| compound | space group | system | functional | lattice constant a [Å] | lattice constant b [Å] | lattice constant c [Å] | density [g/cm³] | mean distance to the nearest neighbour [Å] | shortest distance from Mg to its first shell of neighbours [Å] |
|---|---|---|---|---|---|---|---|---|---|
| MgPb2I6 | C2/m, monoclinic | -1.5% uniaxial strain along [010] | r2SCAN+D3(BJ) | 16.41 | 4.337 | 10.49 | 5.488 | 3.067 | 2.941 |